Calculated properties

r2SCAN gives Cd₂O₆SrTe (R3̄) an electron band mass of 0.31 mₑ.
HSE06 predicts that CuHg₃ (I4/mmm) has a N(E) within ~0.2 eV of E_F of 0.274 states/eV per atom.